Computed values

Crystal; Space group; Functional; Remark; E_form [eV atom⁻¹]
orthorhombic Ge2 Hf1; #70; LAK; doubtful: it includes the strain energy of another functional's geometry; -0.30